Q: What does PBE+D3(BJ) give for monoclinic ZnMgCl4 in No. 12 (+1.2% biaxial strain in the (100) plane)?
A: The lattice parameter along the a axis is 11.78 Å, the unit-cell parameter b is 3.627 Å, the lattice parameter c is 6.273 Å, the crystallographic density D_x is 2.914 g/cm^3, the average nearest-neighbor distance is 2.489 Å and the minimum first-shell distance around Mg is 2.504 Å.